Calculated properties

[ωB97M-V//r2SCAN+rVV10] (100) ScF3 at the fivefold site, reaction Sc(CO)* + CO(g) → Sc(CO)2* at a top Sc atom (originally bonded to 5 F), 1.62 nm² cell (remark: not checked against measurements; a state may be metastable): ΔE of ligand uptake = 0.49 eV
[RPBE//r2SCAN+rVV10] fluorinated wurtzite ZnO(10-10), with 11.9 F per nm², reaction ZnCl* + F* + HCl(g) → ZnCl2* + HF(g) at a top Zn atom (originally bonded to 4 F and 1 O), 1.34 nm² cell (remark: not checked against measurements; a state may be metastable; the surface is metastable, as it has a lower form): ΔE of ligand uptake = -0.30 eV